DFT results

| crystal | symmetry | functional | result |
|---|---|---|---|
| Ca-Y-In compound CaYIn6 | P4/mmm, tetragonal | r2SCAN meta-GGA | Ca-3d N(E_F) per eV per Ca atom 0.41; Y-4d N(E_F) per eV per Y atom 0.73; In-5s N(E_F) per eV per In atom 0.12; In-5p N(E_F) per eV per In atom 0.32 |
| Ca-Pt-Al compound CaPt3Al6 | P2_1/m, monoclinic | r2SCAN meta-GGA | Ca-3d N(E_F) per eV per Ca atom 0.32; Pt-5d N(E_F) per eV per Pt atom 0.13; Al-3p N(E_F) per eV per Al atom 0.26 |
| La3Al4Ge2 | C2/m | r2SCAN meta-GGA | La-5d N(E_F) per eV per La atom 0.62; La-4f N(E_F) per eV per La atom 0.056; Al-3p N(E_F) per eV per Al atom 0.15; Ge-4s N(E_F) per eV per Ge atom 0.012; Ge-4p N(E_F) per eV per Ge atom 0.091 |
| Ba2Pd6P3 (barium palladium phosphide) | P-62m, hexagonal | r2SCAN meta-GGA | Ba-5d N(E_F) per eV per Ba atom 0.18; Pd-4d N(E_F) per eV per Pd atom 0.19; P-3p N(E_F) per eV per P atom 0.28 |
| Sr-Ca-Rh compound Sr3Ca2Rh2 | C2/m, monoclinic | r2SCAN meta-GGA | Sr-4d N(E_F) per eV per Sr atom 0.47; Ca-3d N(E_F) per eV per Ca atom 0.29; Rh-4d N(E_F) per eV per Rh atom 0.23 |
| Sc4CBi2 | I4/mmm | r2SCAN meta-GGA | Sc-3d N(E_F) per eV per Sc atom 1.13; C-2p N(E_F) per eV per C atom 0.062; Bi-6s N(E_F) per eV per Bi atom 0.008; Bi-6p N(E_F) per eV per Bi atom 0.067 |
| Ba-In-Ga-Sn compound Ba2InGa4Sn3 | P-4m2, tetragonal | r2SCAN meta-GGA | Sn-5p N(E_F) per eV per Sn atom 0.17 |
| BaAl2Ge2 | Pnma | r2SCAN meta-GGA | Ba-5d N(E_F) per eV per Ba atom 0.046; Al-3p N(E_F) per eV per Al atom 0.016; Ge-4s N(E_F) per eV per Ge atom 0.003; Ge-4p N(E_F) per eV per Ge atom 0.072 |